hexagonal perovskite Ba<sub>3</sub>MgRu<sub>2</sub>O<sub>9</sub> by DFT (r2SCAN) -> magnetic moment 0.00 μB per atom
orthorhombic Ag2SO4 (Fddd), Ag vacancy by r2SCAN with HSE06 band edges (remark: further charges may be stable) -> acceptor ionization energy (0/1−) 1.12 eV, E<sub>CBM</sub> - E(0/1−) 1.89 eV
AgBSe2 (I-42d), Be on B's site, in the growth that favours it most by r2SCAN with HSE06 band edges -> charge-state 0 formation energy (E<sub>F</sub> at the VB maximum) 0.56 eV, charge-state -1 formation energy (E<sub>F</sub> at the VB maximum) 0.62 eV
Ba<sub>2</sub>Zn<sub>4</sub>GaSi<sub>3</sub> (P-4m2), neutral Ba vacancy (VBa), Ba-rich limit by DFT (r2SCAN) -> unrelaxed defect formation energy 3.87 eV
Bi2Se2S (Pnma), N on S's site by hybrid DFT (HSE06) (remark: further charges may be stable) -> E(3+/1+) - E<sub>VBM</sub> 0.55 eV, E<sub>CBM</sub> - E(3+/1+) 0.99 eV, E(1+/1−) - E<sub>VBM</sub> 0.73 eV, E<sub>CBM</sub> - E(1+/1−) 0.81 eV
delafossite AgAlO2 (R-3m), (01-15) surface, ending in half a plane of Ag over O, from the bulk band edges by hybrid DFT (HSE06) -> ionization potential 5.16 eV
C5H10CuO6 (P21), (100) surface, ending in H (out of CuH2) over O (out of CO), H (out of HO), O (out of HO), HO, C (out of CO), O, H, CuH (out of CuH2) and H, from the bulk band edges by hybrid DFT (HSE06) -> E<sub>vac</sub> − E<sub>CBM</sub> 3.02 eV
ScCrN<sub>2</sub> (R-3m), (10-11)-oriented surface, outermost layer half a layer of N, subsurface half a layer of Cr, half a layer of N and Sc by DFT (r2SCAN) -> onset of empty surface states below the bulk CB edge 0.90 eV, mean tensile surface stress (τ<sub>11</sub> + τ<sub>22</sub>)/2 2.3 N/m